First-principles data

## La2Br4ICl (Amm2)
hybrid DFT (HSE06) results
computed band gap: 3.43 eV

## CaAu2As2 (I4/mmm)
rMGGAC results
remark: doubtful: the run may have ended in a false, metastable or unconverged electronic or spin state
electronic DOS in a window of about ±0.2 eV centered on the Fermi energy: 0.319 states/eV per atom

## hexagonal tungsten carbide (P-6m2), sheared by +4.5% between the [0001] and [11-20] axes
DFT (r2SCAN) results
average distance from each atom to its closest neighbor: 2.159 Å
distance from tungsten to the closest atom in its first coordination shell: 2.159 Å
d_max from W to its first coordination shell: 2.243 Å

## AlGaNP (P1), +2.25% strain applied along the [100] axis
hybrid DFT (HSE06) results
cell volume per atom: 15.4 Å^3/atom

## Ag2SiS3 (Cc), P = 8 GPa
r2SCANh results
computed band gap: 2.76 eV

## Al2GeSi (Cm)
hybrid DFT (HSE06) results
remark: doubtful: it includes the strain energy of another functional's geometry
formation energy per atom: 0.21 eV/atom

## Sn5Pb3Si2 (Cm), keeping the Sn5Ge3Si2 lattice
TASK results
electronic DOS in a window of about ±0.2 eV centered on the Fermi energy: 0.027 states/eV per atom

## InMnGaF6 (P312), biaxial ε∥ = +3%, (0001) plane
PBEsol0 results
remark: without LO-TO splitting
highest Γ-point phonon frequency: 513 cm^-1